Calculated properties

- β-silicon nitride(0001) slab, thickness t = 4.4 Å: PBE+D3 (remark: doubtful: it includes the strain energy of another functional's geometry) surface formation energy 3.17 J/m2; vs observed: Si3N4 (phase not stated): mean surface energy 1.8 J/m² (clean powder surface)
- TiC (titanium carbide) in P63/mmc, #194, neutral Ti vacancy (V(Ti)), 32-site supercell, μ_C at the C-rich limit: r2SCAN formation energy E_f 7.27 eV
- AuCu3Sn4(10-10) slab in P-3m1, #164, thickness t = 10.8 Å: PBEsol surface formation energy 0.89 J/m2
- 2H-niobium disulfide, two-dimensional crystal, 1 monolayer: PBE+D3(BJ) mean distance to the closest neighbouring atom 2.471 angstrom, thickness excluding van der Waals radii 3.133 angstrom, unit-cell parameter a 3.310 angstrom
- TiSiC2 in P63mc, #186: PBE unit-cell parameter a 3.192 angstrom, c 10.72 angstrom, volumetric mass density 3.510 g cm⁻³, mean distance to the closest neighbouring atom 1.940 angstrom, shortest interatomic distance 1.912 angstrom
- CdInAlO4 in R3m, #160, neutral In antisite on the Al site (In(Al)), supercell of 28 atoms: PBEsol average outward relaxation of the first-neighbor shell around the defect 0.186 angstrom, maximum displacement of a host atom from its unrelaxed position 0.316 angstrom
- CaBeTiPb2(100) slab in P4/nmm, #129, thickness t = 9.0 Å: r2SCAN WF 3.46 eV
- Ba4Nb2O9 in P63/m, Hf substituting for Nb, 1 in 4: PBEsol unit-cell parameter a 6.093 angstrom, c 16.57 angstrom, average nearest-neighbor distance at the 3-coordinate dopant site 1.985 angstrom, relative change in volume per atom 1.071 %
- Sc2AlN3 in P-3m1, #164: r2SCAN computed largest spacing between adjacent energy levels near the Fermi level 0.762 eV, computed energy of the lowest unoccupied state relative to the highest occupied state 0.762 eV
- HfGeO4 (hafnium germanate) in Cmmm, #65, (100) face, thickness t = 13.1 Å: PBE ionization energy 7.87 eV
- galena (lead sulfide) in Fm-3m, #225, (001) face, thickness t = 11.8 Å: PBEsol ionization energy 4.45 eV; vs observed: PbS (Fm-3m): ionisation energy 5 eV (photoemission threshold)
- Mg3Au(0001) slab in P63/mmc, #194, thickness t = 17.0 Å: EAM (force field) surface formation energy 0.31 J/m2
- InAl3As3Sb in Cm: PBEsol bulk modulus K 62 GPa
- NiAl7 in P-6m2, #187: EAM (force field) (remark: doubtful: it relaxed to a cell whose proportions differ from the given one's by over 8%) bulk modulus K 84 GPa
- GeSc2TeS3 in Imm2, #44: MACE-MPA-0 (machine-learned potential) largest normal-mode wavenumber at the simulation cell's Brillouin-zone center 324.8 cm^-1
- GeSi3O8 in Cmmm, #65, neutral Li interstitial (Li(i)), supercell of 24 atoms: PBE maximum displacement of a host atom from its unrelaxed position 0.177 angstrom
- Ga2AlAs3(010) slab in Imm2, #44, thickness t = 12.2 Å: PBE0@PBE CBM depth below vacuum 3.55 eV
- HfN (hafnium nitride) in P63/mmc, #194: r2SCAN electronic density of states near the Fermi level (within about 0.2 eV) 0.220 states/eV per atom, average Fermi velocity 7.698 10⁵ m/s
- Zn2HfO4 in Fd-3m, #227: PBEsol electron effective mass 0.33 m0
- InGa2AlO6 in R3, #146: PBEsol computed largest spacing between adjacent energy levels near the Fermi level 2.639 eV, computed energy of the lowest unoccupied state relative to the highest occupied state 2.639 eV
- GeTe (germanium telluride), slab model of the (100) surface, t ≈ 12 Å, outermost Ge atoms replaced with Pb: rev-vdW-DF2 ionization energy 4.10 eV
- Si5C4Ge in Cm, #8, substitutional P on the Si site (P(Si)) (next to 3 C), 1/15 substitution: PBE substitutional energy 1.04 eV
- CuRu3(111) slab in Pm-3m, #221, thickness t = 4.3 Å: vdW-DF-cx magnetization M 0.24 μB per atom
- Th2CeO6 in Immm, (001) surface, 17.5 Å film: HSE06 computed bandgap 3.26 eV
- Ta2Mo8Ge3Si3 in C2, #5: r2SCAN+rVV10 electronic density of states near the Fermi level (within about 0.4 eV) 0.614 states/eV per atom
- RuNi(110) slab in P4/mmm, #123, thickness t = 9.1 Å: r2SCAN surface formation energy 2.79 J/m2
- CdI2-type platinum diselenide, two-dimensional crystal, 2 layers thick: PBE+D3(BJ) mean distance to the closest neighbouring atom 2.518 angstrom, thickness excluding van der Waals radii 7.606 angstrom, mean layer spacing 4.983 angstrom
- brookite TiO2 in Pbca, (010) surface, 4.6 Å film: PBEsol (remark: doubtful: it includes the strain energy of another functional's geometry) surface formation energy 0.73 J/m2; vs observed: TiO2 (brookite, Pbca): mean surface energy 1 J/m² (calorimetry)
- In4AlP3As2(11-20) slab in R3m, #160, thickness t = 4.2 Å: r2SCAN+rVV10 ionization energy 5.61 eV
- Ag6InSn in P4/mmm, #123, substitutional Sb on the Sn site (Sb(Sn)), +3% (001) epitaxial strain, dopant fraction 1/4: PBEsol (remark: doubtful: it includes the strain energy of another functional's geometry) substitutional energy 0.23 eV
- W2S3Se, sheet: revPBE (remark: doubtful) ionization energy 5.16 eV
- W2Mo2Se3Te5 in P3m1, neutral Te vacancy (site 5 of 5), 36-atom cell: rev-vdW-DF2 average outward relaxation of the first-neighbor shell around the defect -0.216 angstrom, maximum displacement of a host atom from its unrelaxed position 0.256 angstrom